First-principles data

HSE06-D3(BJ)//r2SCAN+rVV10 predicts that the etch step (*Si)2GeF2 + HF(g) → (*Si)GeF3 + *SiH (HF breaking the Ge-Si back bond; once the site has reacted with 1 F2; Ge in place of the reacting Si atom) on (2×1) Si(100) with F on every dimer atom, one each (lateral cell area of 1.18 nm²) (remark: r2SCAN+rVV10 missed its lab check on barriers) has an activation energy Ea, referenced to the adsorbed state of 1.91 eV, a relative energy of the transition state, with the separated reactants as zero of 1.65 eV, a reverse activation energy of 1.70 eV and a largest cumulative energy rise between any state and a later one on the reaction pathway of 1.91 eV.
HSE06-D3(BJ)//r2SCAN+rVV10 with a CCSD(T) cluster correction gives the etch step (*O)SiF3 + HCl(g) → *OH + SiClF3(g) (HCl breaking the last Si-O back bond; once the site has reacted with 1 HF) on amorphous SiO2 with 4.1 F per nm² (at the Si that starts bonded to F at 1.56, F at 1.57, F at 1.57 and O at 1.61 Å, whose 1.61 Å bond breaks, 1.45 nm² cell) (remark: r2SCAN+rVV10 missed its lab check on barriers; one patch of a glass that a learned potential made; one site of one small amorphous model; the surface is metastable, as it has a lower form) a forward barrier from the adsorbed state of 1.58 eV, a transition-state energy minus the sum of the isolated reactant energies of 1.42 eV and a reverse barrier from the adsorbed products of 1.41 eV.
rev-vdW-DF2//r2SCAN+rVV10 predicts that the reaction N-H* + SiMe3Cl → N-SiMe2Cl* + CH4 (first ligand exchange) on NH2/NH-terminated β-Si3N4(0001) (6.0 NH2 nm⁻², 6.0 NH nm⁻²) (1.50 nm² slab cell) (remark: r2SCAN+rVV10 missed its lab check on barriers; a higher saddle may lie on the way) has an Ea (relative to the adsorbed state) of 2.23 eV, a ΔE‡ measured from the infinitely separated reactants of 1.83 eV, a reverse barrier from the adsorbed products of 2.97 eV and an effective energy barrier including the desorption step (largest climb from any state to any later state) of 2.23 eV.
HSE06-D3(BJ)//r2SCAN+rVV10 gives the reaction PH3(g) → PH2* + H* (dissociative adsorption) at the two atoms of one dimer (bare Si and bare Si) on clean Si(001)-(2×1) with a subsurface Ge atom under the reaction site (2.36 nm² slab cell) (remark: r2SCAN+rVV10 missed its lab check on barriers) an Ea (relative to the adsorbed state) of 0.80 eV, a ΔE‡ measured from the infinitely separated reactants of -0.65 eV and a reverse activation energy of 1.79 eV.